DFT results

Q: What does r²SCAN give for Au6Bi3Te2Se (space group Cm) (remark: without LO-TO splitting)?
A: The ω_max(Γ) is 139 cm-1.